CsHgAs3O6 (R3), +2% equibiaxial strain in (0001), other strain components zero
functional: TPSS
directional harmonic mean hole mass ⟨1/mh*⟩⁻¹: 0.965 m_0

MgCdZnO3 (P3m1), [0001] axis strained uniaxially by +4.5%
functional: GGA-PBE
cell volume per atom: 14.0 Å³/atom